Formula  Space group  System  Method  Remark  Result
Sn2HfS3Se3  P3m1, No. 156  -  optB88-vdW  without LO-TO splitting  highest-frequency Γ mode without LO–TO splitting 314 cm^-1
MoNbN  Pmn21, No. 31  -  BEEF-vdW  -  computed energy band gap 0.00 eV
PdPt2TeS4Se  P1  -  optB88-vdW  -  ΔHf -0.42 eV atom⁻¹
AgYO2  P63/mmc, No. 194  at 8 gigapascals  PBEsol  without LO-TO splitting  highest-frequency Γ mode without LO–TO splitting 703 cm^-1